Calculations on a surface Ru atom (bonded to 9 Ru, and to O of the adsorbate; 0.1 Å above the adsorbate-free surface's top heavy atom) beside intact adsorbed SiMe3(OEt) on bare Ru(0001) surface (surface concentration Γ = 0.99 nm⁻²) with r2SCAN+rVV10 (remark: at best metastable, as a reacted form is lower) yield a d_min(Ru–Ru) of 2.62 Å, an upper end of the Ru–Ru bond-length range of 2.73 Å and a d(Ru–O_ads) of 2.36 Å.